First-principles data

Q: What does SevenNet-0 (machine-learned potential) give for Al2Cu4Ni (R-3m, #166)?
A: The frequency of the lowest Γ-point optical mode (negative values denote imaginary frequencies) is 54.34 cm-1.

Q: What does HISS give for FNa2S2V (C2/m, #12) (under +3.38% shear between [010] and [100]) (remark: doubtful)?
A: The calculated band gap Eg is 2.37 eV.

Task: estimate the DFT (PBEsol) result for C2FeP2Ru3Sc2 (Cm, #8) ((100) biaxial strain, ε∥ = +1.6%, ε⊥ = 0).
Answer: average DOS within approximately ±0.2 eV of the Fermi level 0.408 states/eV per atom, strain energy per atom 8.847 meV per atom and average in-plane stress (tensile positive) 6.754 GPa

Task: estimate the HISS result for NbW5Mo2 (P4/mmm).
Answer: average DOS within approximately ±0.4 eV of the Fermi level 0.287 states/eV per atom

Task: estimate the DD-RSH-CAM result for Br3Cl4Cs4ISn2 (Amm2, #38).
Answer: calculated lowest direct bandgap 2.814 eV and median photon energy hν for optical transitions 7.913 eV

Task: estimate the DFT (PBEsol) result for Al5Ni2RuTi2 (P4/mmm, #123).
Answer: C33 170.7 GPa, C44 120.0 GPa, ν (Hill average) 0.280, longitudinal acoustic velocity (polycrystalline average) 6.743 km/s, polycrystalline transverse sound velocity 3.730 km/s and Debye characteristic temperature from elastic data 516.8 K

Q: What does SOGGA give for PbSnBeSe3 (P21/m)?
A: The volume per atom is 25.4 A^3/atom.

Task: estimate the r2SCAN meta-GGA result for TiNb3W3Al (R3).
Answer: unit-cell edge length a 7.219 angstrom, unit cell dimension c 8.837 angstrom, mass density 11.31 g/cm^3, mean NN distance 2.616 angstrom, minimum distance from Ti to its nearest neighbors 2.844 angstrom and largest Ti–ligand distance in the first coordination shell 2.857 angstrom

Task: estimate the G0W0+BSE result for AlO6ScZn3 (R3m, #160).
Answer: Eb (lowest direct exciton) 0.554 eV, lowest bright exciton energy 3.593 eV and n_BSE(589 nm) 1.925

Task: estimate the r²SCAN+D3(BJ) result for gray As (R-3m) (at 2 GPa).
Answer: unit-cell edge length a 3.745 angstrom, unit cell dimension c 10.17 angstrom, mass density 6.040 g/cm^3, mean NN distance 2.506 angstrom, minimum distance from As to its nearest neighbors 2.506 angstrom and largest As–ligand distance in the first coordination shell 2.506 angstrom
As measured, As (A7, R-3m) at ambient pressure has a = 3.77, c = 10.56 Å. As measured, As (grey metallic (rhombohedral), R-3m) at ambient pressure has a density of 5.72 g/cm³.

Q: What does mBJ give for Ga4MgO8Zn (Amm2, #38) (remark: doubtful)?
A: The hole conductivity effective mass (directional harmonic mean) is 2.401 m₀.

Task: estimate the r2SCAN meta-GGA result for CrSi (P213) (-1.5% biaxial strain in the (111) plane).
Answer: unit-cell edge length a 4.528 angstrom, mass density 5.731 g/cm^3, mean NN distance 2.272 angstrom, minimum distance from Cr to its nearest neighbors 2.264 angstrom, largest Cr–ligand distance in the first coordination shell 2.825 angstrom and relative change in the (111) interplanar spacing 1.033 %
In the lab, unstrained CrSi (B20 (FeSi type), P213) shows a = 4.62 Å. In the lab, unstrained CrSi (B20, P213) shows a density of 5.38 g/cm³.